First-principles data

| Crystal | Space group | Theory | Result |
|---|---|---|---|
| LuCuSSe | C2/m | GGA-PBEsol | cell volume per atom 20.3 Å³/atom |
| C2H6Te2 | P212121 | r2SCAN+D3(BJ) | ρ 3.317 g/cm^3; average nearest-neighbor distance ⟨d_NN⟩ 1.321 Å; lattice parameter a 5.750 Å; unit-cell parameter b 7.545 Å; unit-cell parameter c 13.17 Å; mean first-shell distance at the Te site 1.667 Å |